DFT results

r2SCAN+rVV10 gives C₁₄H₁₄NiO₁₆ (space group P1̄, triclinic) an electron band mass of 2.42 m₀.
DFT (PBEsol) predicts that LuF3 (space group P63/mmc) has an electron band mass of 0.44 m₀.
DFT (PBEsol) predicts that Mg₂CdZn₄O₇ (space group R3m, rhombohedral) has an electron band mass of 0.16 m₀.
r2SCAN+D3(BJ) predicts that C5FeO5 (space group C2/c) has an electron band mass of 3.87 m₀.
mTASK gives Rb₂PbBr₄ (space group C2/m, monoclinic) (remark: doubtful) an electron band mass of 0.79 m₀.
PBEsol+D3(BJ) predicts that NaAg₂AlF₆ (space group Fm3̄m, cubic) has an electron band mass of 0.46 m₀.
GLLB-SC predicts that Na₂AgTlF₆ (space group R3, rhombohedral) (at a pressure of 2.5 GPa) has an electron band mass of 0.73 m₀.
r2SCAN+D3(BJ)-ATM+SOC gives BaMg2Si2O7 (space group C2/c) (-2% uniaxial strain along [100]) an electron band mass of 0.43 m₀.
LAK gives MgHgZn₂Te₄ (space group Amm2, orthorhombic) an electron band mass of 0.09 m₀.
DFT (r2SCAN) gives MgCdZn3Se5 (space group Imm2) an electron band mass of 0.14 m₀.
DFT (PBEsol) predicts that Tl₂H₄AsPO₈ (space group C2, monoclinic) has an electron band mass of 2.14 m₀.
DFT (r2SCAN) gives LuTaSe4 (space group P2/c) (+3.6% shear strain between [001] and [010]) an electron band mass of 1.24 m₀.
DFT (r2SCAN) predicts that SrCdF₄ (space group Cmcm, orthorhombic) has an electron band mass of 0.57 m₀.
DFT (r2SCAN) predicts that MgZn₄Se₄Te (space group Imm2, orthorhombic) (-3.6% (001) biaxial strain, out-of-plane dimension fixed) has an electron band mass of 0.15 m₀.
DFT (r2SCAN) gives monoclinic Cu₂SiS₃ an electron band mass of 0.28 m₀.
SOGGA11 predicts that AlGa3Te3Se (space group Cm) (remark: doubtful) has an electron band mass of 0.50 m₀.